Simulation summary

rubidium sodium arsenide (RbNa<sub>5</sub>As<sub>2</sub>) (Immm, orthorhombic), (0 1 0)-oriented surface, 4.5 Å film
functional: DFT-r2SCAN
E<sub>surf</sub>: 0.3 J m-2

La-Pd-In compound La<sub>2</sub>Pd<sub>2</sub>In (P4/mbm, tetragonal), (1 0 0)-oriented surface, 11.7 Å film
functional: DFT-r2SCAN
E<sub>surf</sub>: 1.2 J m-2

Cu-In-Sn compound Cu<sub>2</sub>InSn (Pmmn, orthorhombic), (0 0 1)-oriented surface, 21.3 Å film
functional: SOGGA
remark: doubtful: it includes the strain energy of another functional's geometry
E<sub>surf</sub>: 1.0 J m-2

Ru-Al compound RuAl<sub>8</sub> (I4/mmm, tetragonal), (1 1 0)-oriented surface, 11.9 Å film
functional: HSE12s
remark: doubtful: it includes the strain energy of another functional's geometry
E<sub>surf</sub>: 1.2 J m-2

Au-Cu-In compound AuCuIn (I4/mmm, tetragonal), (0 0 1)-oriented surface, 13.6 Å film
functional: r2SCAN+SOC
remark: doubtful: it includes the strain energy of another functional's geometry
E<sub>surf</sub>: 0.8 J m-2

hafnium boride (HfB) (Cmcm, orthorhombic), (0 0 1)-oriented surface, 8.0 Å film
functional: DFT-PBEsol
E<sub>surf</sub>: 3.0 J m-2

CHf<sub>2</sub>N<sub>4</sub>(10-11) surface (P-3m1, trigonal), 5.7 Å film
functional: DFT-PBEsol
E<sub>surf</sub>: 0.9 J m-2

vanadium sulfide (V<sub>5</sub>S<sub>4</sub>) (I4/m, tetragonal), (1 0 1)-oriented surface, 5.9 Å film
functional: PET-MAD-S 1.6 (machine-learned potential)
E<sub>surf</sub>: 1.6 J m-2